Simulation summary

formula  space group  theory  remark  enthalpy of formation [eV atom⁻¹]  experiment
MnMoF6  R-3  r2SCAN  -  -2.8  -
monoclinic nickel monoaluminide  C2/m, no. 12  MS-PBEl  doubtful: it includes the strain energy of another functional's geometry  -0.6  NiAl (Pm-3m): formation enthalpy = -118 kJ/mol (ordered)
tetragonal barium iron carbide (BaFe2C2)  I4/mmm, no. 139  BLYP  -  -0.1  -
tetragonal Ag2MgS4Si  P-42m, no. 111  LDA  -  -0.7  -
rhombohedral sodium lithium silver carbide (Na2LiAg3C6)  R32, no. 155  PBEsol  -  0.5  -
tetragonal Ni-Ag compound Ni5Ag  P4/mmm, no. 123  r2SCAN  -  0.1  -
orthorhombic Pt-Pd-Cu compound PtPd2Cu  Cmmm, no. 65  MS2  -  -0.1  -
WNb2Al  P4/mmm  WC  -  -0.1  -
monoclinic cesium sodium lithium fluoride (Cs2NaLi3F6)  C2, no. 5  r²SCAN+D3(BJ)-ATM  -  -3.0  -
tetragonal Mg-Ir-Cu compound MgIrCu2  P4/mmm, no. 123  PET-OMat-S (machine-learned potential)  -  -0.1  -
monoclinic BaH8PdPtSr  Cm, no. 8  RPA@r²SCAN  -  -0.5  -
rhombohedral C2SiTi  R3m, no. 160  LDA  -  -0.1  -
As4SeS  P-1  r²SCAN+rVV10  -  -0.1  -
NbRhAl2  P4/mmm  r2SCAN  -  -0.8  -
hexagonal Y-Pt-Cu-Al compound Y3Pt2CuAl3  P-62m, no. 189  HSE06  doubtful: it includes the strain energy of another functional's geometry  -1.0  -
HfZrAs2S2  Imm2  r²SCAN+SOC  doubtful: it includes the strain energy of another functional's geometry  -1.4  -